Calculated properties

compound	space group	system	functional	result
Ba₂Ga₃Pt	Pmm2	-	r²SCAN	principal EFG component Vzz at the Pt site 29.6 ×10²¹ V/m²; Pt-site field-gradient asymmetry parameter 0.26
Rb2Na2OsO6	C2/m	189Os Mössbauer spectrum	r²SCAN	Os quadrupole coupling constant 2.67 mm/s; principal EFG component Vzz at the Os site 3.75 ×10²¹ V/m²; Os-site field-gradient asymmetry parameter 0.38
Cu6CrO8	Pm-3	at 300 K	r2SCAN+U	cubic anharmonic force as a percentage of the harmonic force at classical thermal displacements 17; % of heat-carrying phonon scattering from 4ph processes 6; off-diagonal contribution to lattice thermal conductivity in percent 5
Ag₂BaS₂Se₂Sn	C2	-	r2SCAN+rVV10	rms displacement of S along the a axis at 298 K 0.125 angstrom; root mean square displacement (RMSD) of S along the crystallographic b axis at 298 K 0.118 angstrom; root mean square atomic displacement (S, ∥ c, 298 K) 0.114 angstrom